First-principles data

crystal; system; theory; remark; dissociation energy D_0 [eV]
Fe(CO)4(NH3)⁺ → CO⁺ + Fe(CO)3(NH3) (gas phase); -; ωB97M-V//ωB97X-D3(BJ); "not checked against measurements; the double hybrid and the other functionals disagree; far from the other functionals"; 8.75
gas-phase dissociation Hf(NMe2)(OMe)⁻ → Hf(NMe2) + OCH3⁻; -; ωB97M-V//ωB97X-D3(BJ); "not checked against measurements; more diffuse functions might bind the anion more"; 3.66
F⁻ + CoH dissociation channel of isolated CoHF⁻; -; ωB97M-V//ωB97X-D3(BJ); not checked against measurements; 3.23
the gas-phase dissociation AsH2(CF3)⁺ → AsH2 + CF3⁺; -; ωB97M-V//ωB97X-D3(BJ); not checked against measurements; 1.61
Cl⁻ + BiCl2 dissociation channel of isolated BiCl3⁻; -; ωB97M-V//ωB97X-D3(BJ); not checked against measurements; 1.81
gas-phase reaction SiH2(C2H4)⁺ → SiH(C2H4)⁺ (rearranged) + H; -; ωB97M-V//ωB97X-D3(BJ); not checked against measurements; 2.07
loss of OH from gas-phase TaO(OH)⁺ to form TaO⁺; -; ωB97M-V//ωB97X-D3(BJ); not checked against measurements; 5.42
the gas-phase dissociation phenol⁺ → Ph + OH⁺; -; ωB97M-V//ωB97X-D3(BJ); not checked against measurements; 9.44
reaction CH2SH⁺(g) → HSCH(g) + H⁺(g); parent molecule: sulfanylmethyl radical; ωB97M-V//ωB97X-D3(BJ); not checked against measurements; 9.65
reaction SbFCl⁺(g) → SbF(g) + Cl⁺(g); -; ωB97M-V//ωB97X-D3(BJ); not checked against measurements; 7.86
the gas-phase dissociation EtCp⁺ → C5H4⁺ (SMILES [C]1C=CC=C1) + C2H5; parent molecule: ethylcyclopentadienyl radical; ωB97M-V//ωB97X-D3(BJ); "not checked against measurements; a ground state's spin is unsure"; 5.09
gas-phase reaction CF3CN⁻ → CF3 + CN⁻; parent molecule: trifluoroacetonitrile; ωB97M-V//ωB97X-D3(BJ); not checked against measurements; 1.02
gas-phase dissociation AcOEt⁺ → CH3CH2OCO⁺ + CH3; parent molecule: ethyl acetate; ωB97M-V//ωB97X-D3(BJ); not checked against measurements; 1.09
the gas-phase dissociation SiClI2⁻ → SiClI⁻ + I; -; ωB97M-V//ωB97X-D3(BJ); not checked against measurements; 3.14
the gas-phase dissociation IrO(OH)⁺ → Ir(OH)⁺ + O; -; ωB97M-V//ωB97X-D3(BJ); "not checked against measurements; unsure, as CCSD(T) disagrees"; 4.59
the gas-phase dissociation InH2(PH3)⁺ → InH(PH3) + H⁺; -; ωB97M-V//ωB97X-D3(BJ); not checked against measurements; 9.23
gas-phase dissociation LuMe3⁻ → LuMe2⁻ + CH3; -; ωB97M-V//ωB97X-D3(BJ); not checked against measurements; 2.59
gas-phase dissociation InMe2(PH3)⁺ → InMe(PH3)⁺ + CH3; -; ωB97M-V//ωB97X-D3(BJ); not checked against measurements; 2.81
the gas-phase dissociation BiBr3⁻ → BiBr2 + Br⁻; -; ωB97M-V//ωB97X-D3(BJ); not checked against measurements; 1.67
gas-phase dissociation Ta(NEt)F3⁻ → TaF3⁻ + NEt; -; ωB97M-V//ωB97X-D3(BJ); not checked against measurements; 5.58
gas-phase dissociation V(O)Me2⁺ → VMe2 + O⁺; -; ωB97M-V//ωB97X-D3(BJ); "not checked against measurements; unsure, as CCSD(T) disagrees"; 11.85
gas-phase dissociation GaMe2(iPr)⁻ → GaMe(iPr)⁻ + CH3; -; ωB97M-V//ωB97X-D3(BJ); "not checked against measurements; the ion is at best metastable"; 2.08
gas-phase dissociation AlMe3(SMe2)⁻ (in loosely held pieces) → AlMe3⁻ + Me2S; -; ωB97M-V//ωB97X-D3(BJ); not checked against measurements; 1.19
dissociation of gas-phase ReO⁺ into Re⁺ and O; -; ωB97M-V//ωB97X-D3(BJ); "not checked against measurements; a ground state's spin is unsure"; 4.38